As measured, Ca2Sn (Pnma) has a band gap of 0.9 eV (298 K, from conductivity slope or optical absorption edge, not stated which). We ran HSE06 on Ca2Sn (space group P4/n) and found that its calculated VBM–CBM gap is 0.74 eV. When Ba6Bi3O2 (space group I4/mmm) is calculated with r2SCAN+rVV10, the calculated VBM–CBM gap is 0.00 eV.